Simulation summary

Ni2ZrGe2 (P4/nmm), (100) surface, 3.8 Å film / PBEsol / work function 4.5 eV
In2GaN3 (P31m), neutral Ga vacancy, 36-atom cell / PBEsol (remark: doubtful: the moment doesn't fit the electron count, so bands are partly filled on this k-mesh) / net spin moment of the cell 2.851 μB / largest spin moment on one atom 0.402 μB
Ga6AlBAs8 (Pm), neutral As-on-Al antisite, 64-atom cell, from the pure elements / r²SCAN+D3(BJ) (remark: doubtful) / formation energy 3.0 eV
bixbyite Gd2O3, Ru_Gd (site 1 of 2), 1/16 substitution / B3LYP / calculated gap between filled and empty levels 2.583 eV / net spin moment of the cell 106 μB / largest spin moment on one atom 6.911 μB
RhCu5Al6 (Cmmm), (010) surface, 18.9 Å film / HISS / density of states within about 0.2 eV of the Fermi level 0.176 states/eV per atom
AcLaTl2TeSe3 (Pm) / HSE06 / elastic Debye temperature 163.2 K
tetragonal AlRu4Ta2Ti (P4/mmm, No. 123), (110) facet, film 10.9 angstroms in thickness / PBEsol / work function 4.6 eV
Rh4Ni5 (I4/mmm), (100) surface, 7.7 Å film / PBEsol / density of states within about 0.2 eV of the Fermi level 1.808 states/eV per atom / spin polarisation near the Fermi level -27.04 % / largest spin moment on one atom 0.814 μB